Calculated properties

Na3Rh3PuS8 in R-3m, rhombohedral
functional: r2SCAN
splitting between the top valence band and the next same-spin band: 0.20 eV

RbMn(SO4)2 in C2/m
functional: r2SCAN+U
splitting between the top valence band and the next same-spin band: 0.37 eV

Cs3La2PuSe6 in C2/m, monoclinic
functional: r2SCAN+rVV10
splitting between the top valence band and the next same-spin band: 0.10 eV
energy spacing ΔE between the α- and β-spin valence-band tops: 1.07 eV

TlPuTeO6 in C2/m, monoclinic
functional: r2SCAN
splitting between the top valence band and the next same-spin band: 0.08 eV

K2CaNpTe4 in P2/m
functional: r2SCAN+rVV10
splitting between the top valence band and the next same-spin band: 0.04 eV

RbPbMnBr5 in C2/c, monoclinic
functional: r2SCAN+U+rVV10
splitting between the top valence band and the next same-spin band: 0.24 eV

Ag2CuF4 in C2/m, monoclinic
functional: r2SCAN
splitting between the top valence band and the next same-spin band: 0.04 eV

Na2Li2TcO4 in C2/m, monoclinic
functional: r2SCAN
splitting between the top valence band and the next same-spin band: 0.01 eV

AgPtF6 in C2/c, monoclinic
functional: r2SCAN
splitting between the top valence band and the next same-spin band: 0.01 eV

CuFeIBr3 in P1, triclinic
functional: r2SCAN+U+rVV10
splitting between the top valence band and the next same-spin band: 0.00 eV

AgSeO4 in P-1, triclinic
functional: r2SCAN
splitting between the top valence band and the next same-spin band: 0.14 eV

CrPS4 (chromium phosphorus tetrasulfide) in P-1, triclinic
functional: r2SCAN+rVV10
splitting between the top valence band and the next same-spin band: 0.00 eV

TlCrTeO6 in P-31c
functional: r2SCAN
splitting between the top valence band and the next same-spin band: 0.00 eV

AgPd3Cl8 in C2/m, monoclinic
functional: r2SCAN+rVV10
splitting between the top valence band and the next same-spin band: 0.11 eV

Ba3ZnNp2O9 in P-3m1
functional: r2SCAN
splitting between the top valence band and the next same-spin band: 0.24 eV

FeTaO4 in Pbcn
functional: r2SCAN+U
splitting between the top valence band and the next same-spin band: 0.00 eV

Li4PuO4 in C2/m, monoclinic
functional: r2SCAN
splitting between the top valence band and the next same-spin band: 0.12 eV

Tl2MnSnI6 in R3
functional: r2SCAN+U+rVV10
splitting between the top valence band and the next same-spin band: 0.08 eV

SrI2-type europous iodide
functional: r2SCAN+rVV10
splitting between the top valence band and the next same-spin band: 0.00 eV
energy spacing ΔE between the α- and β-spin valence-band tops: 2.41 eV

LiTiO2 in Fddd
functional: r2SCAN+U
splitting between the top valence band and the next same-spin band: 0.34 eV

AgHfCl6 in C2/m, monoclinic
functional: r2SCAN+rVV10
splitting between the top valence band and the next same-spin band: 0.08 eV

KTlIrF6 in P-31c, trigonal
functional: r2SCAN
splitting between the top valence band and the next same-spin band: 0.03 eV

YbMn(PO4)2 in P-1, triclinic
functional: r2SCAN+U
splitting between the top valence band and the next same-spin band: 0.23 eV

LaGdCu2O2Se2 in P4mm
functional: r2SCAN
splitting between the top valence band and the next same-spin band: 0.00 eV